First-principles data

Formula & Symmetry & Case & Method & Remark & Result \\
\hline
(101) surface of α-cristobalite SiO₂ with 4.9 Q³ silanols/nm² & - & band of the antisymmetric deformation of CH3 bonded to In (4 modes per cell) at the reacting site after the step O-H* + InMe3 → O-InMe2* + CH4, 1.6 nm² surface cell & r²SCAN+rVV10 & such values missed their lab check in r2SCAN+rVV10; the product may have lower forms & lowest harmonic frequency in the band 1437 cm^-1; harmonic wavenumber of the highest mode in the band 1446 cm^-1 \\
diamond cubic Si & Fd-3m & Ga on Si's site next to interstitial C, net spin 1 μB at charge 0 and 0 μB at charge -1, in a metastable form at charge 0 & HISS & - & mass-weighted atomic displacement between the relaxed 0 and -1 charge states 1.16 amu^½ Å; largest atomic displacement between the 0 and -1 charge states 0.13 Å \\
amorphous In-Ga-Zn oxide (In:Ga:Zn = 2:2:1) & - & O atom (bonded to 1 In, 2 Ga and 1 Zn; 2.87 Å from the defect) at interstitial H (charge -1; as a hydroxyl; nearest metals Zn at 2.3 Å, Zn at 2.4 Å, Ga at 2.7 Å, Zn at 2.7 Å and Ga at 2.7 Å) & LAK on r²SCAN geometries & such values missed their lab check; a learned potential made the glass; the structure isn't a minimum in HSE06; metals trap two of the electrons, and in HSE06 such forms are almost never as stable as charge +1 & nuclear quadrupole coupling constant C_Q of ¹⁷O 4.17 MHz \\
gas-phase dissociation GeCl(OMe)⁺ → Ge(OMe) + Cl⁺ & - & - & ωB97M-V//ωB97X-D3(BJ) & not checked against measurements & 0 K dissociation energy 7.61 eV \\
aluminium (Al) & No. 225 & interstitial H-H pair, 108-site supercell, pair separation 3.61 Å, 1 common host neighbor, each H coordinated by 4 Al & r²SCAN & - & excess relaxation volume of the pair over the two separated defects combined 0.3 Å^3; largest displacement among the host lattice atoms 0.15 Å; Bader charge on H -1.19 e; shortest H-Al interatomic distance 1.81 Å \\
NbTe4 & P4/mcc & r2SCAN structure & r²SCAN + SOC & without dispersion, so weakly bound layers or chains may lie too far apart & ρλ along the a axis at constant λ 77.5 ×10⁻¹⁶ Ω m²; ρλ along the c axis at constant λ 23.3 ×10⁻¹⁶ Ω m²; ρ0λ from the directionally averaged conductivity in the constant-mean-free-path approximation 43.7 ×10⁻¹⁶ Ω m² \\
wurtzite AlN with In on 25% of the cation sites, with the dopants filling whole columns along c & - & stress-free, Al36In12N48 cell & DFT-LDA & not checked against measurements & a-axis lattice constant 3.188 Å; c 5.126 Å \\
gas-phase reaction Mg(NHMe)2 → MgH(NHMe) + HN=CH2 & - & - & transition-state theory on ωB97M-V//PBE0-D3(BJ) & not checked against measurements; the saddle lies below the separated products & log10 of the first-order rate coefficient at the high-pressure limit, in s⁻¹, at 200 °C -2.1; log10 of the first-order rate coefficient at the high-pressure limit, in s⁻¹, at 300 °C 0.6; log10 of the first-order rate coefficient at the high-pressure limit, in s⁻¹, at 400 °C 2.5 \\
polar orthorhombic (Pca21) HfO2 with uncompensated vacancies on 1.56% of the O sites & - & clamped to the polar phase's (001) plane at +2% biaxial strain, in its own lowest orientation, Hf32O63 cell & r²SCAN+rVV10 & - & V per cation 33.81 Å^3; (σxx + σyy)/2 with z along the plane normal, tensile positive 6.9 GPa \\
lone indium atom on a free-standing one-layer h-BN membrane with a 21.8° pentagon/heptagon tilt grain boundary of the B-B bonded type & - & - & rev-vdW-DF2 on r²SCAN+rVV10 geometries & not checked against measurements & through-sheet diffusion barrier from above, starting at the landing site 6.95 eV; crossing barrier from the lower face to the upper face, with the landed adatom as initial state 6.85 eV \\
non-crystalline InGaZnO₄ & - & Ga atom (bonded to 6 O; 3.92 Å from the defect) at an O vacancy (charge 0; the missing O was bonded to 3 In and 1 Ga; nearest metals In at 1.7 Å, In at 2.2 Å, Ga at 2.2 Å, In at 2.3 Å and Ga at 3.5 Å) & LAK on r²SCAN geometries & such values missed their lab check; a learned potential made the glass; it may ionize in a larger cell & C_Q(⁷¹Ga) 15.1 MHz \\
Ca-Si co-doped wurtzite GaN with 25% Ca and 25% Si on the cation sites & - & fully relaxed Ga₂₄Ca₁₂Si₁₂N₄₈ supercell, one special quasi-random structure & HSE & this method missed its lab check & computed electronic band gap (counting any defect levels) 2.64 eV \\